{"compound": "gaseous CoCp(CO)(N2)⁻", "system": "doublet, anion of: carbonyl(cyclopentadienyl)(dinitrogen)cobalt", "method": "ωB97X-D3(BJ)", "remark": "the ion is at best metastable", "distance from the Co centre to the nearest ligand C atom [Å]": 1.779, "longest Co(center)–C(ligand) distance [Å]": 2.322, "r(Co-N) (center to ligand) [Å]": 1.887, "C–Co–Ct angle (Ct = cyclopentadienyl centroid) [°]": 136, "∠C–Co–N [°]": 100, "∠Cp–Co–N [°]": 124}